## Co1 Mo2 Pt1 in Pmm2
optPBE-vdW results
density of states within about 0.2 eV of the Fermi energy: 0.698 states/eV per atom
mean Fermi speed: 4.103 10⁵ m/s

## Al1 Ni2 Rh1 in P4/mmm
LDA results
magnetic moment: 0.0 μ_B/atom

## Se1 Sn1 Te1 in C2/m, cell parameters taken from PtSeTe
PBEsol results
minimum optical phonon frequency ω$_{min}$ at the Γ point (imaginary modes negative): 39.24 cm-1

## Hf2 Mg1 Pt2 in Immm
PBEsol results
density of states within about 0.2 eV of the Fermi energy: 0.738 states/eV per atom
Hill-averaged shear modulus G$_H$: 53.81 GPa
VRH-averaged elastic modulus E: 145.1 GPa
orientationally averaged unscreened plasma frequency: 4.349 eV
ρ × λ (directional average): 13.37 10⁻¹⁶ Ω m²
isotropic Poisson ratio (VRH): 0.348

## Al1 B4 Mo1 in P6/mmm
MACE-MPA-0 (machine-learned potential) results
C44: 41.55 GPa
isotropic Poisson ratio (VRH): 0.352
isotropic aggregate V$_P$: 9.393 km s⁻¹
S-wave velocity of the polycrystalline material: 4.491 km s⁻¹
elastic Debye temperature θ$_D$: 730.4 K

## TaGeSb in P4/nmm
r2SCAN results
ΔH$_f$: -0.2 eV atom⁻¹

## Ga2Al3P3As2 in R3m, -0.5% biaxial strain in the (0001) plane
BLYP results
computed band gap: 1.4 eV

## Sc2ZrN3 in Immm
PET-OMAD-S (machine-learned potential) results
minimum optical phonon frequency ω$_{min}$ at the Γ point (imaginary modes negative): 217.6 cm-1

## Ag1 C2 F2 O6 Rb5 in Pm
SevenNet-l3i5 (machine-learned potential) results
ΔH$_f$: -1.8 eV atom⁻¹

## Cs1 Cu1 Te1 in P$\bar{6}$m2
PBEsol results
elastic Debye temperature θ$_D$: 189.4 K

## K2AlGaTe4 in I-42m
PBEsol results
compression modulus: 21 GPa

## Ba2 Bi1 La1 O6 in Fm$\bar{3}$m
B1WC results
computed lowest direct bandgap: 4.186 eV
measured: Ba2 Bi1 La1 O6 (monoclinic double perovskite, C2/m): optical gap 1.77 eV (powder, diffuse reflectance)

## TiNbMoCu in F-43m, +1% biaxial strain in the (001) plane
TM results
volume per atom: 15 Å^3/atom

## double perovskite Ba$_2$MgWO$_6$ in Fm$\bar{3}$m
rSCAN results
ΔH$_f$: -3.0 eV atom⁻¹

## B6 Si1 in R$\bar{3}$m
HISS results
remark: without LO-TO splitting
highest-frequency Γ mode without LO–TO splitting: 1051 cm-1

## Cu2 O4 Si1 in I$\bar{4}$2d, (001) plane strained biaxially by +0.8%
PBEsol results
density of states within about 0.4 eV of the Fermi energy: 0.857 states/eV per atom
spin polarization around the Fermi energy: -24.13 %
highest spin magnetic moment among all atomic sites: 0.337 μ_B